{"formula": "La2MgRuO6", "sg": "R-3", "case": "interstitial N", "xc": "r2SCAN meta-GGA", "ΔV_rel(N_i) [Å³]": 13.1, "net cell magnetic moment change ΔM for one added N atom [μB]": -1}